Simulation summary

| Compound | Space group | System | Functional | Remark | Result |
|---|---|---|---|---|---|
| m-HfO₂(001)/a-SiO₂ heterostructure | - | Hf atom (bonded to 7 O at 2.04 to 2.43 Å; 2.5 Å from the defect's centre; 0.7 Å into the monoclinic HfO2 from the interface) at interstitial H (charge +1; 0.4 Å into the amorphous SiO2 from the interface) in a stack | HSE06 | one small model of the interface | Hf IAO charge (ground state) 1.67 e |
| clean Co(0001) surface | - | reaction Ru(tmm)(CO)3 → Ru(tmm)(CO)2* + CO* (Ru(tmm)(CO)3 = tricarbonyl(trimethylenemethane)ruthenium) at a full inhibitor layer of aniline (bound by aniline → C6H6N* + ½ H2; 2.0 per nm²), in-plane cell area 1.47 nm² | r2SCAN+rVV10 | not checked against measurements; the inhibitors move aside, over an unknown barrier; the top may be a constrained point on the way into the layer | transition-state energy relative to the separated reactants 0.01 eV; change in transition-state energy due to the inhibitor (inhibited − uninhibited, most favorable site on each) 2.69 eV |
| cleavage of hydrogen from surface-bound CH₃OH, with CH₃O and H both staying adsorbed, on Al₃Ta(110) terminated by aluminum | - | - | RPBE//rev-vdW-DF2 | - | forward barrier Ea,fwd, referenced to the adsorbed reactant 0.59 eV; apparent activation energy relative to the gas-phase reactant 0.30 eV |
| Nb2B3 | Cmcm | (001) top surface, current in that plane and perpendicular to [100], single crystal with fully diffuse surfaces | r2SCAN + a Boltzmann size-effect model | not checked against measurements; its bulk resistivity comes from a calculation that missed its lab check | resistivity at 295 K for a film thickness of 5 nm 31.1 μΩ-cm; resistivity at 295 K for a film thickness of 10 nm 24.0 μΩ-cm; resistivity at 295 K for a film thickness of 20 nm 20.2 μΩ-cm |
| elementary step Ti(NH₃)I₃* → Ti(NH₃)I₂* + I* at the N/Ti-terminated (100) surface of TiN | - | - | r2SCAN+rVV10//rev-vdW-DF2 | the same calculation in rev-vdW-DF2 missed its lab check | forward barrier Ea,fwd, referenced to the adsorbed reactant 0.63 eV |
| α-quartz silicon(IV) oxide | - | H–As complex (Hᵢ–As_Si), charge +1, spin 1/2, about C1 symmetry, nucleus: Si with 4 O at 1.60 to 1.65 Å, 3.19 Å from the atom with the most spin | HSE06 | this charge is never the stable one; the isotropic part lacks core polarization | ²⁹Si A-tensor principal component of least magnitude -13.8 MHz; ²⁹Si principal hyperfine coupling constant (intermediate in magnitude) -13.9 MHz; ²⁹Si A-tensor eigenvalue of greatest magnitude -18.4 MHz |
| (10-10) face of AlN with all outermost Al singly NH₂-terminated and all outermost N singly H-terminated | - | reaction N-AlMe(OiPr)* + NH2 → N-Al(OiPr)(CH2)* + NH3 (hydrogen abstraction by a radical; following N-H* + AlMe2(OiPr) → N-AlMe(OiPr)* + CH4; the grafted Al is bonded to one N and one NH2 of the surface), A_cell = 0.93 nm² | RPBE//r2SCAN+rVV10 | not checked against measurements; no other adsorption site was searched | adsorption energy prior to reaction (negative values indicate binding) 0.00 eV |
| nickel monosilicide | Pnma | F interstitial defect (Fᵢ), preferred site, F with 1 Si and 2 Ni as neighbors, host Si displaced from regular lattice positions, HF as F source and H₂ as by-product | r2SCAN | not checked against measurements | E_sol (no ZPE) 3.37 eV; solution energy E_sol including zero-point energy 3.32 eV |
| clean Mo(110) surface | - | surface Mo atom (bonded to 10 Mo, and to N and Hf of the adsorbate; 0.1 Å above the adsorbate-free surface's top heavy atom) beside intact adsorbed Hf(NMe2)4, adsorption density 0.89 nm⁻² | r2SCAN+rVV10 | - | shortest Mo–Mo bond length 2.72 Å; longest Mo–Mo bond length 3.18 Å; molybdenum–nitrogen bond distance to the adsorbate 2.30 Å; molybdenum–hafnium bond distance to the adsorbate 2.95 Å |
| FeB-type hafnium monosilicide | Pnma | Fuchs–Sondheimer p = 0, no grain-boundary scattering, averaged over orientations | RPBE + a Boltzmann size-effect model | not checked against measurements; its bulk resistivity comes from a calculation that missed its lab check | 295 K resistivity of a square nanowire, 5 nm × 5 nm cross-section 82.3 μΩ-cm; 295 K resistivity of a square nanowire, 10 nm × 10 nm cross-section 51.3 μΩ-cm; 295 K resistivity of a square nanowire, 20 nm × 20 nm cross-section 35.5 μΩ-cm; 295 K resistivity of a square nanowire, 50 nm × 50 nm cross-section 26.0 μΩ-cm |
| wurtzite AlN with Ga on 12.5% of the cation sites and Gd on 12.5% of the cation sites | - | stress-free, one quasi-random Al36Ga6Gd6N48 cell | r2SCAN+rVV10 | this method missed its lab check | electromechanical coupling coefficient k_t² 7.0 % |
| bare Ru(0001) | - | reaction AlMe3 → C3H8Al* + H* (by C-H scission; AlMe3 = trimethylaluminium) at a full inhibitor layer of butanethiol (bound by BuSH → C4H9S* + ½ H2; 5.7 per nm²), 1.57 nm² cell | rev-vdW-DF2//r2SCAN+rVV10 | not checked against measurements; other bonds change too; the inhibitors move aside, over an unknown barrier | reaction energy to the adsorbed products, relative to the separated reactants 0.47 eV |
| Cu self-diffusion along the Σ27 (115)[1-10] symmetric tilt grain boundary in fcc Cu | - | - | RPBE | the same calculation in r2SCAN missed its lab check | formation energy of a Cu vacancy, E_f^vac 0.75 eV; formation energy E_f of the Cu self-interstitial defect 1.27 eV |
| Y-doped wurtzite AlN with Y on 8.33% of cation sites | - | (0001) film, 0% epitaxial strain, one Al₄₄Y₄N₄₈ SQS supercell, single-domain state | r2SCAN+rVV10 | this method missed its lab check | clamped-film piezoelectric coefficient d33,f along the film normal 5.20 pm/V |
| the gas-phase dissociation SbOBr⁺ → SbO⁺ + Br | - | - | ωB97M-V//ωB97X-D3(BJ) | not checked against measurements | dissociation energy D_0 1.17 eV |
| HF-assisted H₂O₂ oxidation of the Si-Si bond of the Si model cluster Si(OH)₃-SiH₃ in aqueous solution | - | +3 explicit H2O, [preassociated etchant] = 1 M, stepwise oxidation | ωB97M-V/C-PCM//B3LYP-D4 | this method missed its lab check; the change with temperature is unreliable | log10 of the per-bond transition state theory rate in s⁻¹ at 80 °C with 1 M preformed etchant complex -3.3 |
| amorphous Ga-Zn oxide (Ga:Zn = 5:1) | - | Zn atom (bonded to 4 O; 3.50 Å from the defect) at interstitial H (charge +1; as a hydroxyl; nearest metals Ga at 2.5 Å, Zn at 2.6 Å, Ga at 2.8 Å, Ga at 3.4 Å and Zn at 3.5 Å) | HSE06 on r2SCAN geometries | such values missed their lab check; a learned potential made the glass; includes a lasting rearrangement of the glass | QCC C_Q for Zn-67 22.8 MHz |
| unsupported 4-cation-layer HfO₂ (110) slab cleaved from the tetragonal P42/nmc phase | - | indexed to lattice parameters 3.6, 3.6 and 5.2 Å, clean slab with relaxed in-plane lattice vectors, no symmetry breaking allowed, areas of the bulk-truncated slab | r2SCAN+rVV10 | not checked against measurements; keeps its phase only while its symmetry is held | out-of-plane distance between metal-ion layers 1 and 2, numbered from each free surface and averaged over the two 2.613 Å; out-of-plane distance between metal-ion layers 2 and 3, numbered from each free surface and averaged over the two 2.566 Å |
| oxygen-transfer redox reaction MoO₂I₂(g) + CO(g) → MoOI₂(g) + CO₂(g) | - | - | PW6B95-D3(BJ)//ωB97X-D3(BJ) | the same calculation in ωB97M-V missed its lab check on transition metals' reaction enthalpies | ΔHr(T = 298 K) 22.3 kJ mol⁻¹ |
| HfOsGe | P-62m | relaxed using the r2SCAN functional | r2SCAN+SOC + Boltzmann transport with a constant relaxation time | the same calculation in r2SCAN missed its lab check on Hall coefficients for a constant mean free path; a component's sign depends on the scattering that is assumed; so anisotropic that a polycrystal's value can lie far from the mean | ordinary Hall effect (OHE) coefficient in a weak a-axis magnetic field at 295 K (negative for electrons) -0.071 ×10⁻¹⁰ m³/C; low-field ordinary Hall coeff. (295 K, B ∥ c, n-type negative) -19.0 ×10⁻¹⁰ m³/C; direction-averaged ordinary low-field Hall coefficient RH at 295 K (negative for electrons) -6.38 ×10⁻¹⁰ m³/C |
| a Si dangling bond (backed by two Si and one O) near the interface of HfO2 on Si(001) | - | 0.4 Å into the Si from interface 1, the upper (001) face of Si against HfO2, total charge 0, reaction: Si• + HF → Si-F + H | r2SCAN + harmonic transition-state theory | one path at one site in one model; the released atom ends up bonded, not free; an end point may not be fully relaxed; more than one step, with one saddle converged; only H's modes are counted; no tunnelling; not checked against measurements | reverse H/D kinetic isotope effect at 125 °C 0.6; reverse H/D kinetic isotope effect at 400 °C 0.8 |
| bare W(110) versus amorphous Si3N4 with 4.3 NH2 and 4.3 NH per nm² | - | initial uptake of tetraisopropoxohafnium after the inhibitor (dimethylamino)trimethylsilane (100 Pa; a full layer wherever it stays), precursor at 10 Pa | transition-state theory on optB88-vdW//r2SCAN+rVV10 (no better than guessing on published processes) | r2SCAN+rVV10 missed its lab check on sticking probabilities; first steps on ideal surfaces, not a film's selectivity; one patch of a glass that a learned potential made; the slab has a lower form; this approach missed its lab check on selectivity; uptake on W(110) may be too high | orders of magnitude by which uptake on W(110) is faster than on Si₃N₄ at 150 °C -12.9; orders of magnitude by which uptake on W(110) is faster than on Si₃N₄ at 250 °C -12.4; orders of magnitude by which uptake on W(110) is faster than on Si₃N₄ at 350 °C -11.8 |
| non-crystalline In₂O₃ | - | In atom (with a share of the trapped electrons; neighbours O at 2.18, 2.19, 2.20 and 2.23 Å; nearest metal In at 2.86 Å; 1.82 Å from the defect) at an O vacancy (charge 0; the missing O was bonded to 3 In; nearest metals In at 1.8 Å, In at 1.8 Å, In at 2.5 Å, In at 3.4 Å and In at 3.7 Å) | r2SCAN | not checked against measurements; a learned potential made the glass; with the core hole its sign may differ | initial-state In 1s core-level shift (CLS) from the mean In binding energy in the defect-free film 0.74 eV; initial-state contribution to the In 1s binding energy shift, referenced to the same atom with no defect present 0.38 eV |
| clean Ir(111) surface | - | C atom (bonded to 3 H and C; C-C 1.52 Å) of intact adsorbed Ru(EtCp)2, adsorption density 0.98 nm⁻² | r2SCAN ΔSCF on r2SCAN+rVV10 geometries | not checked against measurements; partly dissociated, with a bond stretched by over 18%; at best metastable, as a reacted form is lower | initial-state part of the C 1s shift (relative to C bonded to 3 H and C in gaseous Ru(EtCp)2, after adding the adsorbate-free surface's work function) 1.52 eV |